DFT results

formula & space group & functional & remark & E$_{form}$ [eV atom⁻¹] & measured \\
\hline
VTi$_{3}$ intermetallic & Fm-3m & vdW-DF2 & doubtful & 0.1 & - \\
chromium cobalt selenide (CrCoSe$_{2}$) & P-31m & r2SCAN & doubtful & -0.5 & - \\
SiP (silicon phosphide) & R3m & PET-MAD-S 1.6 (machine-learned potential) & doubtful: it includes the strain energy of another functional's geometry & -0.2 & SiP (Cmc21): formation enthalpy = -61.9 kJ/mol (298 K) \\
ZrTa2W3 & P2/m & AM05 & doubtful: it includes the strain energy of another functional's geometry & 0.1 & - \\
rubidium barium antimonide (RbBaSb) & F-43m & r2SCAN+rVV10 & doubtful: it includes the strain energy of another functional's geometry & -0.9 & - \\
ScZn$_{3}$ intermetallic & P6$_{3}$/mmc & PET-OMat-S (machine-learned potential) & - & -0.3 & - \\
K2CsNbO4 & I-4 & MACE-MPA-0 (machine-learned potential) & - & -2.3 & - \\
Cu$_{2}$SiS$_{3}$ & Imm2 & HSE06 & - & -0.6 & - \\
tungsten platinum sulfide (WPt$_{2}$S$_{6}$) & C2/m & rVV10 & - & -0.4 & - \\
C40 TaGe2 & P6422 & HSE06 & - & -0.3 & - \\
B11 AuTi & P4/nmm & RPA@r2SCAN & doubtful: it includes the strain energy of another functional's geometry & -0.4 & - \\
Al2SbBi & I-42d & MACE-MPA-0 (machine-learned potential) & - & 0.0 & - \\